*Ti(N(CH3)2)2Cl2 + *AlH2 → *Ti(N(CH3)2)2Cl + *AlH2Cl on Al3Ti(110) (Al-terminated) by optB88-vdW//rev-vdW-DF2 (remark: this method puts whole depositions too far uphill) => ΔrE for separately adsorbed species -0.15 eV